With PBE, we obtain for BaCaPb (Pnma, orthorhombic) an average volume per atom of 39.6 Å^3/atom.